{"formula": "Ba4Cu2Au", "sg": "C2/m", "xc": "r2SCAN+SOC", "remark": "doubtful: it includes the strain energy of another functional's geometry", "energy of mixing from Ba4Au3 and Ba4Cu3 in the C2/m structure [meV/atom]": 11.42}